{"compound": "α-quartz SiO2", "space_group": "P3221", "system": "Cu on Si's site, charge +1, spin 2, about C2 symmetry, nucleus: Si with 4 O at 1.60 to 1.65 Å, 3.08 Å from the atom with the most spin, mean of 2 alike", "method": "hybrid DFT (HSE06)", "remark": "a lower, rearranged state exists; the isotropic part lacks core polarization", "isotropic hyperfine interaction with the ²⁹Si nucleus [MHz]": 4.17, "²⁹Si anisotropic hyperfine parameter b (with A∥ = a + 2b) [MHz]": -0.43}
{"compound": "gaseous Sc(allyl)3", "method": "PBE0-D3(BJ)", "minimum Sc-C distance from the central atom to a ligand [angstrom]": 2.353, "max. Sc-C bond length (central atom to ligand) [angstrom]": 2.443, "intrinsic atomic orbital charge on the central Sc [e]": 1.35, "QTAIM charge on the central Sc [e]": 1.81}
{"compound": "the reaction MoI4* → MoI3* + I* on Si-terminated tetragonal MoSi2(112)", "method": "optB88-vdW//rev-vdW-DF2", "remark": "the same calculation in rev-vdW-DF2 missed its lab check; it probably has a faster way to split; no saddle, as the path falls straight to the products; further bonds break past the saddle", "Ea along the proposed path (from the adsorbed reactant) [eV]": 0.00, "maximum energy along the proposed reaction path, relative to the gas-phase reactant [eV]": -3.39}
{"compound": "HfCp(NMe2)3 adsorbed on amorphous Si2N2O with 1.7 NH2, 3.4 OH and 3.4 NH per nm²", "system": "intact molecule, surface coverage 0.85 nm^-2", "method": "rev-vdW-DF2//r2SCAN+rVV10", "remark": "not checked against measurements; one small patch, and a learned potential made the glass; the surface is metastable, as it has a lower form", "E_slab+ads − E_slab − E_ads,free [eV]": -0.86}
{"compound": "reaction Ir(cod)* → Ir* + cod* on Al/Ir-terminated IrAl(110)", "system": "cod: 1,5-cyclooctadiene", "method": "rev-vdW-DF2", "remark": "this method missed its lab check; a much lower path may exist; DFT didn't follow the whole path", "ETS − EIS, with the adsorbed reactant as initial state [eV]": 2.52}
{"compound": "amorphous HfO2 with 6.7 OH per nm²", "system": "reaction Hf(NEtMe)4 → HfC12H32N4(H)* (in which the surface's O-H bond parts, with what it took from the surface in brackets; Hf(NEtMe)4 = tetrakis(ethylmethylamido)hafnium) at a full inhibitor layer of butylphosphonic acid (bound by BuPO3H2 + OH* → PC4H10O3* + H2O; 3.3 per nm²), less one molecule per cell,, 1.19 nm² cell, gas at 10 Pa", "method": "transition-state theory on r2SCAN+rVV10", "remark": "not checked against measurements; from a constrained structure, not a true saddle; one patch of a glass that a learned potential made; the product can fall back, so it assumes a further step that takes 1 s; with estimated vibrations", "log10 of the net turnover frequency in s⁻¹ at 150 °C, neglecting competing reactions": 2.7, "log10 of the net turnover frequency in s⁻¹ at 250 °C, neglecting competing reactions": -1.6, "log10 of the net turnover frequency in s⁻¹ at 350 °C, neglecting competing reactions": -4.6}
{"compound": "RhHg2", "space_group": "P4/mmm", "system": "r2SCAN-optimized geometry", "method": "r2SCAN with spin–orbit coupling", "average carrier speed at the Fermi level [×10⁵ m/s]": 8.61}
{"compound": "rhombohedral YOF", "space_group": "R-3m", "system": "interstitial C", "method": "r2SCAN with HSE06 band edges", "remark": "a lower state may be missing; the host's gap may be too narrow", "charge-state transition level (2+/1+) referenced to the VBM [eV]": 3.08, "charge-state transition level (2+/1+) under the CBM [eV]": 3.56, "charge-state transition level (1+/0) referenced to the VBM [eV]": 3.97, "charge-state transition level (1+/0) under the CBM [eV]": 2.67}
{"compound": "loss of CF3 from SeH(CF3) to give SeH in the gas phase", "method": "ωB97M-V//ωB97X-D3(BJ)", "remark": "not checked against measurements", "BDE(0 K) [eV]": 2.74}
{"compound": "tetragonal (P42/nmc) HfO2 doped with Sn on 6.25% of the cation sites, plus uncompensated vacancies on 1.56% of the O sites", "system": "σ = 0, single SQS configuration, Hf30Sn2O63", "method": "r2SCAN+rVV10", "remark": "not checked against measurements; the tetragonal cell is distorted, and is tetragonal only on average", "bulk modulus K (VRH) [GPa]": 205, "G_VRH [GPa]": 59}
{"compound": "β-Si3N4(0001) surface with 6.0 NH2 and 6.0 NH groups per nm²", "system": "Zr atom (in C7H13N2Zr; bonded to 2 N and 5 C, and to N of the surface) of the adsorbed product of the step N-Zr(C5H5)(NMe2)2* + NH3 → N-Zr(C5H5)(NH2)(NMe2)* + HNMe2 (earlier: ZrCp(NMe2)3 binds at N-H and loses NMe2 as HNMe2), θ = 0.67 nm⁻²", "method": "HSE06 ΔSCF on r2SCAN+rVV10 geometries", "remark": "not checked against measurements; the product may have lower forms; less sure for a transition metal in a compound", "core-level Zr 3d5/2 binding-energy shift (relative to Zr bonded to 3 N and 5 C in gaseous ZrCp(NMe2)3) [eV]": -0.88}
{"compound": "bare W(110)", "system": "AlCl3 adsorbed on a full inhibitor layer of aniline (bound by aniline → C6H6N* + ½ H2; 2.0 per nm²), 1.48 nm² cell, gas at 10 Pa", "method": "transition-state theory on optB88-vdW//r2SCAN+rVV10", "remark": "not checked against measurements; with estimated vibrations", "log10(equilibrium coverage) of the molecularly adsorbed species at 250 °C, as a fraction of sites and with reactions neglected": 0.0}